First-principles data

reaction SeCl4(g) + e⁻ → SeCl3⁺(g) + Cl(g) + 2e⁻ by PBE0-D3(BJ)//ωB97X-D3(BJ) (remark: not checked against measurements) => thermodynamic threshold energy at 0 K 10.02 eV
the gas-phase dissociative ionization e⁻ + SeOCl → SeCl + O⁺ + 2 e⁻ by B2GP-PLYP-D3(BJ)//ωB97X-D3(BJ) (remark: not checked against measurements) => thermodynamic threshold energy at 0 K 17.53 eV
fragmentation of an isolated GaF2(NH2) molecule into GaF2⁻ and NH2 upon electron attachment by CCSD(T)//ωB97X-D3(BJ) (remark: not checked against measurements) => thermodynamic threshold energy at 0 K 0.91 eV
electron-attachment-induced cleavage of vapor-phase SnBrI3 into neutral SnI3 and the atomic bromine anion by CCSD(T)//ωB97X-D3(BJ) (remark: not checked against measurements) => thermodynamic threshold energy at 0 K -0.39 eV
the gas-phase dissociative ionization e⁻ + HfCl(NMe2)3 → Hf(NMe2)3⁺ + Cl + 2 e⁻ by r²SCAN-D4//ωB97X-D3(BJ) (remark: not checked against measurements) => thermodynamic threshold energy at 0 K 10.89 eV
gas-phase reaction e + ZrF2(OH)2 → ZrF(OH)2 + F⁺ + 2e by B2GP-PLYP-D3(BJ)//ωB97X-D3(BJ) (remark: not checked against measurements) => thermodynamic threshold energy at 0 K 24.06 eV
neutral loss of CO on electron ionization of gaseous Fe(CO)5 (products: Fe(CO)4⁺ + CO + 2 e⁻) by r²SCAN-D4//ωB97X-D3(BJ) (remark: the double hybrid and the other functionals disagree; a ground state's spin is unsure) => thermodynamic threshold energy at 0 K 9.61 eV
electron-impact ion-pair formation from gas-phase NCl2Br giving NClBr⁺ and Cl⁻ by CCSD(T)//ωB97X-D3(BJ) (remark: not checked against measurements) => thermodynamic threshold energy at 0 K 7.75 eV